Computed values

| Crystal | Space group | System | Method | Remark | Result |
|---|---|---|---|---|---|
| GaAl(BO3)2 | R-3 | at 300 K | DFT (r2SCAN) | - | median phonon mean free path for heat conduction 55 nm; median heat-carrier speed 5.0 km/s; median τph (heat carriers) 9.7 ps |
| CaNiRuO₆ | C2 | evaluated at temperature T = 600 K | r2SCAN+U | - | wavenumber below which modes carry 50% of the heat in a polycrystal with 100 nm grains 78 cm-1; wavenumber below which modes carry 90% of the heat in a polycrystal with 100 nm grains 196 cm-1 |
| MgCd₄O₅ | I-4 | - | DFT (r2SCAN) | - | average on-site force constant of Mg 202 N/m; average on-site force constant of Cd 146 N/m; average on-site force constant of O 166 N/m |
| KNaMoO₂F₄ | P4/nmm | mobile holes (h⁺) | r2SCAN+SOC | The holes are so heavy that they may hop rather than move in bands, which the calculation assumes | Seebeck coefficient at 900 K and a carrier concentration of 1e+18 cm⁻³ 814 μV K⁻¹; Seebeck coefficient at 900 K and a carrier concentration of 1e+19 cm⁻³ 616 μV K⁻¹; Seebeck coefficient at 900 K and a carrier concentration of 1e+20 cm⁻³ 417 μV K⁻¹; Seebeck coefficient at 900 K and a carrier concentration of 1e+21 cm⁻³ 214 μV K⁻¹ |
| CaZnO₂ | Pna2₁ | - | DFT (r2SCAN) | - | heat capacity per unit mass at constant volume and 298 K 0.594 J g⁻¹ K⁻¹ |
| Sr2YSbO6 | P21/c | electrons | HSE06+SOC | - | Seebeck coefficient at 900 K and a carrier concentration of 1e+18 cm⁻³ -562 μV K⁻¹; Seebeck coefficient at 900 K and a carrier concentration of 1e+19 cm⁻³ -367 μV K⁻¹; Seebeck coefficient at 900 K and a carrier concentration of 1e+20 cm⁻³ -200 μV K⁻¹; Seebeck coefficient at 900 K and a carrier concentration of 1e+21 cm⁻³ -103 μV K⁻¹ |
| BaTa₆O₁₆ | Amm2 | electron transport | r2SCAN+SOC | - | max. power factor/τ (T = 300 K) 11 ×10¹⁰ W/(m K² s); max. power factor/τ (T = 600 K) 25 ×10¹⁰ W/(m K² s); max. power factor/τ (T = 900 K) 39 ×10¹⁰ W/(m K² s) |
| dipotassium hexafluoronickelate | Fm-3m | - | r2SCAN+U | - | mean atomic volume 14.4 Å³ per atom |
| Ag₂HgGeO₄ | Fmm2 | - | DFT (r2SCAN) | - | formation energy from the elements -0.78 eV per atom |
| AgIn₂SbTe₂ | Cmc2₁ | - | r2SCAN+rVV10 | - | rms vibrational amplitude of Ag in the a direction at 298 K 0.189 Å; r.m.s. amplitude of vibration of silver parallel to the b axis at 298 K 0.179 Å; Ag c-axis RMS displacement at 298 K 0.167 Å; rms vibrational amplitude of In in the a direction at 298 K 0.146 Å; r.m.s. amplitude of vibration of indium parallel to the b axis at 298 K 0.147 Å; In c-axis RMS displacement at 298 K 0.148 Å |
| Ba₂VO(PO₄)₂ | C2/c | - | r2SCAN+U | - | heat capacity per unit mass at constant volume and 298 K 0.452 J g⁻¹ K⁻¹ |
| alpha-Ta₃Ge | - | evaluated at temperature T = 300 K | DFT (r2SCAN) | - | cubic anharmonicity of the forces at classical thermal amplitudes as a percentage of the harmonic term 12; percent of heat-carrying phonon scattering due to four-phonon processes 4; off-diagonal contribution to lattice thermal conductivity in percent 2 |